Calculations on polar orthorhombic (Pca21) Hf0.5Zr0.5O2 with Ce on 6.25% of the cation sites (clamped to the polar phase's (111) plane at +2% biaxial strain, in its own lowest orientation, one quasi-random Hf15Zr15Ce2O64 cell) with r2SCAN+rVV10 yield an effective coordination number of O of 3.3 and a mean bond length of O of 2.156 Å. Calculations on the gas-phase dissociative ionization e⁻ + Nb(NtBu)(NEt2)3 → Nb(NtBu)(NEt2)2 + NEt2⁺ (rearranged) + 2 e⁻ with r2SCAN-D4//ωB97X-D3(BJ) (remark: not checked against measurements) yield a thermochemical threshold energy at 0 K of 8.59 eV.